cubic PrN (praseodymium(III) nitride) (space group Fm$\bar{3}$m)
functional: LDA
magnetization M: 1.0 μB/atom

CrPS$_{4}$ (chromium phosphorus tetrasulfide), 2D slab, +0.5% biaxial strain in its plane
functional: PBE
magnetization M: 0.5 μB/atom

PdRuCo8 (space group P2/m)
functional: r2SCAN
magnetization M: 1.6 μB/atom

MgCu2Zn3O6 (space group R3), on the lattice of MgCd2Zn3O6
functional: PBE
magnetization M: 0.2 μB/atom

cubic Co (cobalt metal) (space group Fm$\bar{3}$m)
functional: PBEsol
magnetization M: 1.6 μB/atom
observed: saturation moment per atom 1.7 μB (fcc, approximate value)

orthorhombic Co$_{3}$Ag (space group Pmmm), on the lattice of Co3Pd
functional: PBEsol
magnetization M: 1.2 μB/atom

α-Sr$_{2}$VO$_{4}$, +0.75% biaxial strain in the (110) plane
functional: PBEsol
magnetization M: 0.1 μB/atom

orthorhombic Sr$_{4}$VCr$_{6}$O$_{16}$ (space group Imm2)
functional: PBE+U
magnetization M: 0.0 μB/atom

orthorhombic NaNiTeO$_{4}$ (space group Imma)
functional: r2SCAN
magnetization M: 0.0 μB/atom

trigonal CaMn$_{2}$As$_{2}$ (space group P$\bar{3}$m1), -2% biaxial strain in the (0001) plane
functional: PBE
magnetization M: 0.0 μB/atom

orthorhombic KVOTe (space group Pmm2)
functional: r2SCAN
magnetization M: 0.6 μB/atom

orthorhombic GeFeH$_{2}$ (space group Cmmm)
functional: PBEsol
magnetization M: 0.0 μB/atom

NaMn2InTe4 (space group I-42m), +4.5% uniaxial strain along [110]
functional: r2SCAN
magnetization M: 0.0 μB/atom

cubic CuO$_{2}$ (copper dioxide) (space group Fd$\bar{3}$m), -2% biaxial strain in the (001) plane
functional: PBEsol
magnetization M: 0.0 μB/atom

monoclinic Na$_{4}$RuIrO$_{6}$ (space group C2), at 2 GPa
functional: PBE0@PBE
magnetization M: 0.2 μB/atom

monoclinic IrRhCo$_{2}$ (space group Cm), +2% uniaxial strain along [010]
functional: TPSS
magnetization M: 0.7 μB/atom